Calculations on monoclinic HfO2 (space group P21/c) with PBEsol yield a total energy relative to the CaF₂-type structure of -69.45 meV/atom. With PBEsol, we obtain for ZrO2 (space group Pca21) a total energy relative to the CaF₂-type structure of -29.67 meV/atom.